Computed values

## trigonal CaCsSbCl6 (space group P312, trigonal), (11-20)-oriented surface, 14.0 Å thin film
r²SCAN+SOC results
remark: doubtful: it includes the strain energy of another functional's geometry
specific surface energy: 0.2 J/m^2

## orthorhombic lutetium aluminum oxide LuAlO3 (space group Pnma, orthorhombic), (001)-oriented surface, 7.6 Å thin film
GGA-PBEsol results
specific surface energy: 1.8 J/m^2